Simulation summary

| Crystal | System | Functional | Remark | Result |
|---|---|---|---|---|
| ligand exchange [TaO(OH)₃(H₂O)₂] + CH₃O₃S⁻ + H⁺ → [Ta(CH₃O₃S)(OH)₄(H₂O)] + H₂O in water | ligand, in any protonation state: methanesulfonate | PBE0-D3(BJ)/SMD//B3LYP-D4 with 12 explicit outer waters | not checked against measurements, and ωB97M-V/SMD's mean absolute error on binding constants is 1.8 log units | log10 of the equilibrium constant at 25 °C 3.5 |
| reaction [CrO₂F₂(OH)]⁻ + HF ⇌ [CrO₂F₃]⁻ + H₂O in aqueous solution | - | ωB97M-V/SMD//B3LYP-D4 with 12 explicit outer waters | not checked against measurements, and ωB97M-V/SMD's mean absolute error on binding constants is 1.8 log units | log10 of the equilibrium constant at 25 °C 1.5; standard Gibbs energy of reaction at 25 °C -8.4 kJ/mol |
| aqueous-phase ligand substitution step [Hf(OH)₆]²⁻ + H₄SiO₄ ⇄ [Hf(H₃SiO₄)(OH)₅]²⁻ + H₂O | ligand, in any protonation state: silicate | LC-ωPBE-D3(BJ)/SMD//B3LYP-D4 with no outer waters | not checked against measurements, and ωB97M-V/SMD's mean absolute error on binding constants is 8.1 log units | log10 of the equilibrium constant at 25 °C 8.7 |
| the aqueous equilibrium [WO2(OH)2(H2O)2] + H3PO4 ⇌ [WO2(H2PO4)(OH)(H2O)2] + H2O | ligand, in any protonation state: phosphate | PBE0-D3(BJ)/SMD//B3LYP-D4 with no outer waters | not checked against measurements, and ωB97M-V/SMD's mean absolute error on binding constants is 8.1 log units | log10 of the equilibrium constant at 25 °C 2.9 |
| the aqueous equilibrium [TeO(OH)5]⁻ + C2H4O2 ⇌ [TeO(C2H3O2)(OH)4]⁻ + H2O | ligand, in any protonation state: acetate | r2SCAN-D4/SMD//B3LYP-D4 with 12 explicit outer waters | not checked against measurements, and ωB97M-V/SMD's mean absolute error on binding constants is 1.8 log units | log10 of the equilibrium constant at 25 °C -0.9 |
| the aqueous equilibrium [Sn(OH)4(H2O)2] + H2O2 ⇌ [Sn(HO2)(OH)3(H2O)2] + H2O | ligand, in any protonation state: peroxide | ωB97M-V/C-PCM//B3LYP-D4 with no outer waters | not checked against measurements, and ωB97M-V/SMD's mean absolute error on binding constants is 8.1 log units | log10 of the equilibrium constant at 25 °C -1.1 |
| the aqueous equilibrium [TaO(OH)3(H2O)2] + Br⁻ + H⁺ ⇌ [TaBr(OH)4(H2O)] + H2O | - | r2SCAN-D4/SMD//B3LYP-D4 with no outer waters and a literature proton hydration energy | not checked against measurements, and ωB97M-V/SMD's mean absolute error on binding constants is 8.1 log units | log10 of the equilibrium constant at 25 °C 5.4 |
| aqueous equilibrium [AsO2(OH)2]⁻ + H3PO4 ⇌ [As(HPO4)(OH)4]⁻ | ligand, in any protonation state: phosphate | DLPNO-CCSD(T)/CBS//B3LYP-D4 plus ωB97M-V/SMD solvation with no outer waters | not checked against measurements, and ωB97M-V/SMD's mean absolute error on binding constants is 8.1 log units | log10 of the equilibrium constant at 25 °C -1.9 |
| complexation reaction [CrO₂(OH)₂] + H₂O₂ ⇌ [CrO₂(O₂)(H₂O)] + H₂O in aqueous medium | ligand, in any protonation state: peroxide | PBE0-D3(BJ)/SMD//B3LYP-D4 with no outer waters | not checked against measurements, and ωB97M-V/SMD's mean absolute error on binding constants is 8.1 log units | log10 of the equilibrium constant at 25 °C 1.8 |
| reaction [TeOF₄(OH)]⁻ + HF ⇌ [TeOF₅]⁻ + H₂O in aqueous solution | - | DLPNO-CCSD(T)/CBS//B3LYP-D4 plus ωB97M-V/SMD solvation with no outer waters | not checked against measurements, and ωB97M-V/SMD's mean absolute error on binding constants is 8.1 log units | log10 of the equilibrium constant at 25 °C 0.7 |
| aqueous-phase ligand substitution step [Ge(HO₂)(OH)₅]²⁻ + H₂O₂ ⇄ [Ge(HO₂)₂(OH)₄]²⁻ + H₂O | ligand, in any protonation state: peroxide | ωB97M-V/SMD//B3LYP-D4 with no outer waters | not checked against measurements, and ωB97M-V/SMD's mean absolute error on binding constants is 8.1 log units | log10 of the equilibrium constant at 25 °C 3.2; standard Gibbs energy of reaction at 25 °C -18.2 kJ/mol |
| reaction [SiO(OH)₃]⁻ + C₃H₄O₄ ⇌ [Si(C₃H₂O₄)(OH)₃]⁻ + H₂O in aqueous solution | ligand, in any protonation state: malonate | ωB97M-V/SMD//B3LYP-D4 with 12 explicit outer waters | not checked against measurements, and ωB97M-V/SMD's mean absolute error on binding constants is 1.8 log units | log10 of the equilibrium constant at 25 °C 2.6; standard Gibbs energy of reaction at 25 °C -15.0 kJ/mol |
| reaction [CrOF₄(OH)]⁻ + HF ⇌ [CrOF₅]⁻ + H₂O in aqueous solution | - | ωB97M-V/SMD//B3LYP-D4 with no outer waters | not checked against measurements, and ωB97M-V/SMD's mean absolute error on binding constants is 8.1 log units | log10 of the equilibrium constant at 25 °C -2.9; standard Gibbs energy of reaction at 25 °C 16.7 kJ/mol |
| the aqueous equilibrium [NbO(O2)2(H2O)2]⁻ + H2O2 ⇌ [Nb(O2)3(H2O)]⁻ + 2 H2O | ligand, in any protonation state: peroxide | ωB97M-V/C-PCM//B3LYP-D4 with no outer waters | not checked against measurements, and ωB97M-V/SMD's mean absolute error on binding constants is 8.1 log units | log10 of the equilibrium constant at 25 °C 4.6 |
| complexation reaction [Zr(OH)₄(H₂O)₂] + C₃H₆O₃ ⇌ [Zr(C₃H₄O₃)(OH)₂(H₂O)₃] + H₂O in aqueous medium | ligand, in any protonation state: L-lactate | ωB97M-V/SMD//B3LYP-D4 with 12 explicit outer waters | not checked against measurements, and ωB97M-V/SMD's mean absolute error on binding constants is 1.8 log units | log10 of the equilibrium constant at 25 °C 10.1; standard Gibbs energy of reaction at 25 °C -57.6 kJ/mol |
| binding of C₂H₄O₂ to [TiO(OH)₄]²⁻ in water to give [TiO(C₂H₃O₂)(OH)₃(H₂O)]²⁻ | ligand, in any protonation state: acetate | DLPNO-CCSD(T)/CBS//B3LYP-D4 plus ωB97M-V/SMD solvation with no outer waters | not checked against measurements, and ωB97M-V/SMD's mean absolute error on binding constants is 8.1 log units | log10 of the equilibrium constant at 25 °C 5.3 |
| aqueous equilibrium [B(OH)4]⁻ + C6H6O2 ⇌ [B(C6H4O2)(OH)2]⁻ + 2 H2O | ligand, in any protonation state: catecholate | ωB97M-V/SMD//B3LYP-D4 with 12 explicit outer waters | not checked against measurements, and ωB97M-V/SMD's mean absolute error on binding constants is 1.8 log units | log10 of the equilibrium constant at 25 °C 4.4; standard Gibbs energy of reaction at 25 °C -24.9 kJ/mol |
| reaction [SiO(OH)₃]⁻ + C₇H₆O₃ ⇌ [Si(C₇H₄O₃)(OH)₃]⁻ + H₂O in aqueous solution | ligand, in any protonation state: salicylate | r2SCAN-D4/SMD//B3LYP-D4 with no outer waters | not checked against measurements, and ωB97M-V/SMD's mean absolute error on binding constants is 8.1 log units | log10 of the equilibrium constant at 25 °C 4.4 |
| ligand exchange [Hf(OH)₄(H₂O)₂] + H₂NSO₃⁻ + H⁺ → [Hf(H₂NSO₃)(OH)₃(H₂O)₂] + H₂O in water | ligand, in any protonation state: sulfamate | DLPNO-CCSD(T)/CBS//B3LYP-D4 plus ωB97M-V/SMD solvation with no outer waters and a literature proton hydration energy | not checked against measurements, and ωB97M-V/SMD's mean absolute error on binding constants is 8.1 log units | log10 of the equilibrium constant at 25 °C 6.6 |
| complexation reaction [RuF₂(OH)₂(H₂O)₂] + HF ⇌ [RuF₃(OH)(H₂O)₂] + H₂O in aqueous medium | - | r2SCAN-D4/SMD//B3LYP-D4 with 12 explicit outer waters | not checked against measurements, and ωB97M-V/SMD's mean absolute error on binding constants is 1.8 log units | log10 of the equilibrium constant at 25 °C -1.4 |
| the aqueous equilibrium [GeCl(OH)4]⁻ + Cl⁻ + H⁺ ⇌ [GeCl2(OH)3]⁻ + H2O | - | ωB97M-V/SMD//B3LYP-D4 with no outer waters and a literature proton hydration energy | not checked against measurements, and ωB97M-V/SMD's mean absolute error on binding constants is 8.1 log units | log10 of the equilibrium constant at 25 °C 5.6; standard Gibbs energy of reaction at 25 °C -32.1 kJ/mol |
| aqueous-phase ligand substitution step [MoO₂(O₂)₂]²⁻ + H₂O₂ ⇄ [MoO(O₂)₃]²⁻ + H₂O | ligand, in any protonation state: peroxide | PBE0-D3(BJ)/SMD//B3LYP-D4 with 12 explicit outer waters | not checked against measurements, and ωB97M-V/SMD's mean absolute error on binding constants is 1.8 log units | log10 of the equilibrium constant at 25 °C -0.6 |
| the aqueous equilibrium [WO2(OH)2(H2O)2] + C2H4O2 ⇌ [WO2(C2H4O2)(OH)2(H2O)] + H2O | ligand, in any protonation state: acetate | ωB97M-V/SMD//B3LYP-D4 with 12 explicit outer waters | not checked against measurements, and ωB97M-V/SMD's mean absolute error on binding constants is 1.8 log units | log10 of the equilibrium constant at 25 °C -0.5; standard Gibbs energy of reaction at 25 °C 2.6 kJ/mol |
| complexation reaction [MoF(OH)₃(H₂O)₂] + HF ⇌ [MoF₂(OH)₂(H₂O)₂] + H₂O in aqueous medium | - | PBE0-D3(BJ)/SMD//B3LYP-D4 with no outer waters | not checked against measurements, and ωB97M-V/SMD's mean absolute error on binding constants is 8.1 log units | log10 of the equilibrium constant at 25 °C 7.3 |
| reaction [SiO(OH)₃]⁻ + C₂H₄O₃ ⇌ [Si(C₂H₂O₃)(OH)₃]⁻ + H₂O in aqueous solution | ligand, in any protonation state: glycolate | PBE0-D3(BJ)/SMD//B3LYP-D4 with 12 explicit outer waters | not checked against measurements, and ωB97M-V/SMD's mean absolute error on binding constants is 1.8 log units | log10 of the equilibrium constant at 25 °C 2.8 |
| reaction [TaO(OH)₄(H₂O)]⁻ + HF ⇌ [TaF(OH)₅]⁻ + H₂O in aqueous solution | - | ωB97M-V/SMD//B3LYP-D4 with 12 explicit outer waters | not checked against measurements, and ωB97M-V/SMD's mean absolute error on binding constants is 1.8 log units | log10 of the equilibrium constant at 25 °C 7.1; standard Gibbs energy of reaction at 25 °C -40.3 kJ/mol |
| reaction [AsO₂(OH)₂]⁻ + C₄H₆O₆ ⇌ [As(C₄H₃O₆)(OH)₃]⁻ + H₂O in aqueous solution | ligand, in any protonation state: L-tartrate | ωB97M-V/SMD//B3LYP-D4 with 12 explicit outer waters | not checked against measurements, and ωB97M-V/SMD's mean absolute error on binding constants is 1.8 log units | log10 of the equilibrium constant at 25 °C -0.6; standard Gibbs energy of reaction at 25 °C 3.6 kJ/mol |
| reaction [WO₂F(OH)₂(H₂O)]⁻ + HF ⇌ [WO₂F₂(OH)(H₂O)]⁻ + H₂O in aqueous solution | - | ωB97M-V/C-PCM//B3LYP-D4 with no outer waters | not checked against measurements, and ωB97M-V/SMD's mean absolute error on binding constants is 8.1 log units | log10 of the equilibrium constant at 25 °C 8.2 |
| reaction of [Sn(OH)₄(H₂O)₂] with C₆H₆O₂ in water to give [Sn(C₆H₄O₂)(OH)₂(H₂O)₂] and 2 H₂O | ligand, in any protonation state: catecholate | ωB97M-V/C-PCM//B3LYP-D4 with no outer waters | not checked against measurements, and ωB97M-V/SMD's mean absolute error on binding constants is 8.1 log units | log10 of the equilibrium constant at 25 °C 4.5 |
| aqueous equilibrium [MoO4]²⁻ + HF + H2O ⇌ [MoO3F(OH)(H2O)]²⁻ | - | ωB97M-V/SMD//B3LYP-D4 with 12 explicit outer waters | not checked against measurements, and ωB97M-V/SMD's mean absolute error on binding constants is 1.8 log units | log10 of the equilibrium constant at 25 °C -2.0; standard Gibbs energy of reaction at 25 °C 11.2 kJ/mol |
| the aqueous equilibrium [AsO2(OH)2]⁻ + C2H2O4 ⇌ [As(C2O4)(OH)4]⁻ | ligand, in any protonation state: oxalate | r2SCAN-D4/SMD//B3LYP-D4 with 12 explicit outer waters | not checked against measurements, and ωB97M-V/SMD's mean absolute error on binding constants is 1.8 log units | log10 of the equilibrium constant at 25 °C -0.3 |
| formation of [Ge(C₄H₃O₆)(OH)₃]²⁻ and 3 H₂O from [Ge(OH)₆]²⁻ and C₄H₆O₆ in aqueous solution | ligand, in any protonation state: L-tartrate | ωB97M-V/SMD//B3LYP-D4 with 12 explicit outer waters plus a DLPNO-CCSD(T) correction found without them | not checked against measurements, and ωB97M-V/SMD's mean absolute error on binding constants is 1.8 log units | log10 of the equilibrium constant at 25 °C 21.1 |